Within r²SCAN, Zr₇Mn₂ (C2/m, monoclinic) (using the Ti₇Mn₂ cell parameters) is found to have a density of states within about 0.2 eV of the Fermi energy of 0.773 states/eV per atom.

Ta₂MoS₅Se (Cm, monoclinic) (+4.5% shear deformation between [100] and [010]) was studied in DFT-LDA, where its density of states within about 0.2 eV of the Fermi energy equals 0.623 states/eV per atom.

HfMnSb (P4/nmm, tetragonal) (using the TiMnSb cell parameters) was studied in r2SCAN+rVV10, where its density of states within about 0.2 eV of the Fermi energy equals 0.535 states/eV per atom.

NiCu₄Al₂ (R-3m, rhombohedral) (+1.6% [11-20] uniaxial strain) was studied in HSE, where its density of states within about 0.2 eV of the Fermi energy equals 0.254 states/eV per atom.

MnFePtNi (P4mm, tetragonal) was studied in DFT-LDA (remark: not the ground state), where its density of states within about 0.2 eV of the Fermi energy equals 1.393 states/eV per atom, its mean Fermi velocity ⟨vF⟩ equals 2.097 10⁵ m/s, its spin polarization P close to the Fermi level equals -56.38 % and its maximum spin magnetic moment on a single atom equals 3.228 μB.

Within SCAN, Sc₂Co₂Zn (Immm, orthorhombic) is found to have a density of states within about 0.2 eV of the Fermi energy of 0.649 states/eV per atom.

Within GGA-PBEsol, Ti₃SiGe (Cmcm, orthorhombic) is found to have a density of states within about 0.2 eV of the Fermi energy of 0.802 states/eV per atom, a GH of 56.03 GPa, a Young's modulus E in the Hill approximation of 147.3 GPa, a νH of 0.314, a longitudinal sound velocity vl (polycrystalline) of 6.425 km s⁻¹ and an isotropic aggregate VS of 3.344 km s⁻¹.

Within vdW-DF, TiReSe₄ (P2/m, monoclinic) (using the TiMnSe₄ cell parameters) is found to have a density of states within about 0.2 eV of the Fermi energy of 0.595 states/eV per atom.

ZrWNbC₃ (P3m1, trigonal) was studied in HSE, where its density of states within about 0.2 eV of the Fermi energy equals 0.263 states/eV per atom.

Within HISS, FeCo₃Pt (P2₁/m, monoclinic) ((001)-plane biaxial strain: -0.75%) (remark: doubtful: the cells may be in different spin or electronic states, so their differences needn't come from the stated change) is found to have a density of states within about 0.2 eV of the Fermi energy of 0.202 states/eV per atom, a spin polarization P close to the Fermi level of -13.07 % and a maximum spin magnetic moment on a single atom of 3.410 μB.

Within rSCAN, Hf₃ZrSi₂Te₂ (P3m1, trigonal) is found to have a density of states within about 0.2 eV of the Fermi energy of 0.249 states/eV per atom.

cubic Laves phase NbCr₂ was studied in SCAN, where its density of states within about 0.2 eV of the Fermi energy equals 1.046 states/eV per atom.